Simulation summary

We ran PBEsol+SOC on In2Te5 (diindium pentatelluride) [I4/m, #87] (remark: doubtful: it includes the strain energy of another functional's geometry) and found that its formation energy is -0.19 eV per atom. Experiment gives In2Te5 (phase not stated) a formation enthalpy of -191.7 kJ/mol.
We ran DFT (PBE) on RuNiAl2 [P4/mmm] (remark: doubtful: it includes the strain energy of another functional's geometry) and found that its formation energy is -0.68 eV per atom.
When LaFe2Ir2As12 [C2/m] is calculated with DFT (r2SCAN) (remark: doubtful: it includes the strain energy of another functional's geometry), the formation energy is -0.48 eV per atom.
We ran DFT (PBEsol) on CsAgF3 [I4/mcm] and found that its formation energy is -1.87 eV per atom.
We ran DFT (PBE) on AuCuIn [Cmcm, #63] and found that its formation energy is -0.05 eV per atom.
We ran DFT (PBEsol) on Ga2Al2PNSb2 [P2, #3] and found that its formation energy is -0.14 eV per atom.
When Lu3YO6 [Pm, #6] is calculated with DFT-LDA, the formation energy is -4.06 eV per atom.
When Sc3AlN4 [C2/m, #12] is calculated with DFT (PBEsol), the formation energy is -1.83 eV per atom.
We ran DFT (PBE) on ZrNiSi2 [Pmn21] (remark: doubtful: it includes the strain energy of another functional's geometry) and found that its formation energy is -0.64 eV per atom.
When HfTi2TaNb2N6 [Pmm2, #25] is calculated with DFT (r2SCAN), the formation energy is -1.51 eV per atom.
We ran rev-vdW-DF2 on a sheet of 2H-WS2 [P63/mmc] (1 layer) and found that its formation energy is -0.90 eV per atom.
When Bi2In2As3Br3 [Cm, #8] is calculated with PET-OMAD-S+D3(BJ) (machine-learned potential), the formation energy is -0.38 eV per atom.